RPBE//rev-vdW-DF2 gives the reaction TiI4* + Si* → TiI3* + SiI* on Si/Ti-terminated Ti5Si3(0001) (remark: the program warned about an electronic state; only an estimate, as no saddle converged) an Ea relative to separately adsorbed reactants of 0.44 eV. RPBE//rev-vdW-DF2 predicts that the Ir(CH2CHCH2)(CO)3* + O* → Ir(CH2CHCH)(CO)3* + OH* step on the (100) surface of Ir has an Ea relative to separately adsorbed reactants of 1.30 eV. r2SCAN+rVV10//rev-vdW-DF2 predicts that the reaction TiCp2* + H* → Ti(Cp)* + CpH* on Si/Ti-terminated C54-TiSi2(131) (axes a < b < c) (remark: the same calculation in rev-vdW-DF2 missed its lab check; an adsorbate's ring lies on the surface, and has nearly left its metal; only an estimate, as no saddle converged) has an Ea relative to separately adsorbed reactants of 2.05 eV. r2SCAN+rVV10//rev-vdW-DF2 gives MoO2I2* + B* → MoO2I* + BI* over Mo(110) at an B precoverage of 23.2 per nm² (1.12 nm² of surface per periodic cell) (remark: the same calculation in rev-vdW-DF2 missed its lab check on clean surfaces' barriers; the path may rise further; only an estimate, as no saddle converged) an Ea relative to separately adsorbed reactants of 0.69 eV. RPBE//rev-vdW-DF2 predicts that the reaction Ru(cymene)(tmm)* + O* → Ru(CH2C(CH)CH2)(cymene)* + OH* on Ru(0001) precovered with 5.0 O per nm² (1.59 nm² cell, cymene: p-cymene, tmm: trimethylenemethane) has an Ea relative to separately adsorbed reactants of 0.20 eV. r2SCAN+rVV10//rev-vdW-DF2 predicts that the reaction SiH4* + Cl* → SiH3* + HCl* on Rh(211) precovered with 5.6 Cl per nm² (1.07 nm² cell) (remark: the same calculation in rev-vdW-DF2 missed its lab check on clean surfaces' barriers; an adsorbed state may be short-lived; only a state on top of the layer, and a chemisorbed one may have been missed; it may split as it lands; only an estimate, as no saddle converged; the slab's lower magnetic state isn't used) has an Ea relative to separately adsorbed reactants of 0.24 eV. RPBE//rev-vdW-DF2 predicts that H* + Ni(CH3)Cl* → CH4* + NiCl* on Al-terminated Ni2Al3(10-11) (remark: the saddle is only one stage's, and another may be higher; DFT didn't follow the whole path) has an Ea relative to separately adsorbed reactants of 1.12 eV. RPBE//rev-vdW-DF2 predicts that the reaction Co(tmeda)Cl2* + SiH3* → Co(tmeda)Cl* + SiH3Cl* on Co/Si-terminated CoSi2(110) (tmeda: tetramethylethylenediamine) (remark: only an estimate, as no saddle converged; further bonds break past the saddle) has an Ea relative to separately adsorbed reactants of 0.44 eV. RPBE//rev-vdW-DF2 predicts that the CH3OH* + F* → CH3O* + HF* step on the (111) surface of Pt (remark: a lower minimum lies just before the saddle; the top lies below the separated reactants or products) has an Ea relative to separately adsorbed reactants of 0.04 eV. RPBE//rev-vdW-DF2 predicts that the reaction MoO2Br2* + H* → MoO2Br* + HBr* on Mo/Si-terminated tetragonal MoSi2(110) (remark: the saddle is mainly another motion than the bond's breaking) has an Ea relative to separately adsorbed reactants of 1.24 eV. optB88-vdW//rev-vdW-DF2 predicts that the reaction of Al(N(CH3)2)2* with NiCl2* to form Al(N(CH3)2)2Cl* and NiCl* on Al-terminated NiAl(100) (remark: the same calculation in rev-vdW-DF2 missed its lab check; the saddle is only one stage's, and another may be higher; DFT didn't follow the whole path) has an Ea relative to separately adsorbed reactants of 0.64 eV. rev-vdW-DF2 gives the reaction Ru(acac)3* + H* → Ru(acac)2* + Hacac* on Al-terminated RuAl(100) precovered with 11.2 H per nm² (1.61 nm² cell, Hacac: acetylacetone (enol), acac: acetylacetonate) (remark: this method missed its lab check on clean surfaces' barriers; the barrier may be far too high, as the path may not begin at the reactant's lowest pose; a lower path, on which other bonds change too, may exist; only an estimate, as no saddle converged) an Ea relative to separately adsorbed reactants of 2.58 eV. optB88-vdW//rev-vdW-DF2 predicts that the surface reaction Ta(CH3O)3(NH2)(ads) + H(ads) → Ta(CH3O)2(NH2)(ads) + CH3OH(ads) on N-terminated ε-TaN(10-11) (remark: the same calculation in rev-vdW-DF2 missed its lab check; a much lower path may exist; only an estimate, as no saddle converged) has an Ea relative to separately adsorbed reactants of 2.38 eV. optB88-vdW//rev-vdW-DF2 gives the reaction RuF5* + Si* → RuF4* + SiF* on Ru/Si-terminated CsCl-type RuSi(110) precovered with 14.4 Si per nm² (0.97 nm² of surface per periodic cell) (remark: the same calculation in rev-vdW-DF2 missed its lab check on clean surfaces' barriers; an adsorbed state may be short-lived; it may split as it lands; the surface itself rearranges; the barrier may be far too high, as the path may not begin at the reactant's lowest pose; the path may rise further; only an estimate, as no saddle converged) an Ea relative to separately adsorbed reactants of 1.69 eV. r2SCAN+rVV10//rev-vdW-DF2 predicts that the surface reaction ZrF4* + AlH3* → AlH3F* + ZrF3* on Al-terminated D0_23-ZrAl3(110) (remark: the same calculation in rev-vdW-DF2 missed its lab check) has an Ea relative to separately adsorbed reactants of 1.39 eV. RPBE//rev-vdW-DF2 predicts that the elementary step *Al(CH3)3 + *WOF4 → *Al(CH3)3F + *WOF3 on the W(110) surface (remark: further bonds break past the saddle) has an Ea relative to separately adsorbed reactants of 0.32 eV.